DFT results

When neutral interstitial H in tetragonal Al$_5$NiHf in P4/mmm, #123 (pure-element reservoirs, 28-atom supercell) is calculated with vdW-DF2 (remark: doubtful: it includes the strain energy of another functional's geometry), the formation energy is 0.4 eV.

When Sn incorporated on the Zn sublattice in orthorhombic AlZnY$_2$ in Amm2, #38 (substitution level 1/6) is calculated with optPBE-vdW, the density of states within about 0.4 eV of the Fermi energy is 1.008 states/eV per atom.

When a neutral vacant Li site in tetragonal HgLi$_2$Br$_4$ in P-42m, #111 (pure-element reservoirs, 28-atom supercell) is calculated with HSE (remark: doubtful: it includes the strain energy of another functional's geometry), the formation energy is 4.8 eV.

When a thin film exposing the (11-20) face of TiNaS$_2$ (≈10 Å thick, Na → K substitution at the outermost Na sites) is calculated with LDA, the electron work function is 3.1 eV.

We ran mBEEF on a thin film exposing the (10-10) face of Al$_3$CuNi$_2$Y$_3$ (around 12 Å in thickness, indices relative to the ordered structure's axes) and found that its density of states within about 0.2 eV of the Fermi energy is 0.772 states/eV per atom.

We ran PET-MAD-S 1.6 (machine-learned potential) on hexagonal Al$_3$AuRh$_2$Zr$_3$(10-10) in P-62m, #189 (film 12.5 angstroms in thickness) and found that its surface energy per unit area is 2.1 J/m^2.

When PtNi3Cu2Al4 in P3m1 is calculated with HSE (remark: doubtful: it includes the strain energy of another functional's geometry), the formation enthalpy is -0.5 eV/atom.

When Ca substituting for Sc in Ba2ScAgO4 in P4/mmm (1 in 4) is calculated with GGA-PBEsol, the substitution energy is 4.4 eV.

We ran GGA-PBEsol on a neutral vacant Fe site (next to 6 Co and 6 Ni) in orthorhombic Ni$_3$PtCo$_2$Fe$_2$ in Pmm2, #25 (supercell of 32 atoms) and found that its density of states within about 0.4 eV of the Fermi energy is 0.967 states/eV per atom, its spin polarisation near the Fermi level is -47.73 %, its total magnetic moment per cell is 42.15 μB and its highest spin moment of any atom is 2.901 μB.

When In incorporated on the Cr sublattice in L12 Pt$_3$Cr in Pm-3m, #221 (substitution level 1/8) is calculated with LDA (VWN), the density of states within about 0.4 eV of the Fermi energy is 1.109 states/eV per atom, the spin polarisation near the Fermi level is 58.08 % and the highest spin moment of any atom is 2.659 μB.

We ran r²SCAN on Hg incorporated on the Ga sublattice in cubic GaNiCoHf in F-43m, #216 (substitution level 1/8) and found that its substitution energy is 1.4 eV.

When tetragonal Sn$_3$InSe$_4$(110) in P4/mmm, #123 (film 5.9 angstroms in thickness) is calculated with GGA-PBEsol, the surface energy per unit area is 0.2 J/m^2.

When Gd incorporated on the Ra sublattice in tetragonal NbVRa$_2$O$_6$ in I4/mmm, #139 (substitution level 1/6) is calculated with SOGGA (remark: not the ground state; doubtful: it includes the strain energy of another functional's geometry), the substitution energy is -0.4 eV.

We ran GGA-PBEsol on tetragonal Zr$_2$N$_2$O(100) in I4/mmm, #139 (film 12.0 angstroms in thickness) and found that its CBM depth below vacuum is 2.8 eV.

We ran GGA-PBEsol on a neutral F vacancy (site 1 of 3) in MgAuF5 in P-1 (28-atom cell) and found that its total magnetic moment per cell is 1 μB and its highest spin moment of any atom is 0.507 μB.

We ran optPBE-vdW on Al incorporated on the Si sublattice (5-fold site) in orthorhombic GaPt$_4$Ca$_2$Si$_3$ in C222, #21 (substitution level 1/9) (remark: doubtful: it includes the strain energy of another functional's geometry) and found that its substitution energy is -0.3 eV.